Simulation summary

When the Mg-Ti-Cd-Ga compound MgTiCdGa (Pmmm) ((010) plane strained biaxially by -1%) is calculated with vdW-DF2, the R(589 nm) is 52.26 %, the RI at 589 nm is 3.875, the 589 nm extinction coefficient is 2.950, the RI at 193 nm is 0.395 and the 193 nm extinction coefficient is 2.144.